Calculated properties

Pt5Se6Te4 in P-3m1, +1.5% uniaxial strain along [1-100] by rev-vdW-DF2 => density of states within about 0.4 eV of the Fermi level 0.359 states/eV per atom